DFT results

crystal  system  functional  surface energy σ [J m-2]
cubic AlP(110) slab  5.8-Å-thick slab  MACE-MPA-0 (machine-learned potential)  0.84